r2SCAN meta-GGA run on AlB2-type CrB2 finished: elongation of the equilibrium crystal shape = 1, ECS flatness = 1.1, Wulff-shape surface energy Σγ_hkl A_hkl/ΣA_hkl = 2.176 J/m², formation energy of a 5 nm nanoparticle = -0.209 eV per atom, equilibrium morphology sphericity = 0.90
r2SCAN+rVV10 run on ZnZr8N4 in I4/m finished: elongation of the equilibrium crystal shape = 1.07, ECS flatness = 1, surface area fraction of the dominant form on the equilibrium crystal shape = 40.1 %, Wulff-shape surface energy Σγ_hkl A_hkl/ΣA_hkl = 2.07 J/m², formation energy of a 5 nm nanoparticle = -1.034 eV per atom, equilibrium morphology sphericity = 0.95
r2SCAN+rVV10 run on Pr2Cu2Sn3 in Cmcm finished: elongation of the equilibrium crystal shape = 1.14, ECS flatness = 1.093, surface area fraction of the dominant form on the equilibrium crystal shape = 31 %, Wulff-shape surface energy Σγ_hkl A_hkl/ΣA_hkl = 1.07 J/m², formation energy of a 5 nm nanoparticle = -0.417 eV per atom, equilibrium morphology sphericity = 0.95
r2SCAN+rVV10 run on DyCoSn in Pnma finished: elongation of the equilibrium crystal shape = 1.14, ECS flatness = 1.057, surface area fraction of the dominant form on the equilibrium crystal shape = 34 %, Wulff-shape surface energy Σγ_hkl A_hkl/ΣA_hkl = 1.44 J/m², formation energy of a 5 nm nanoparticle = -0.299 eV per atom, equilibrium morphology sphericity = 0.94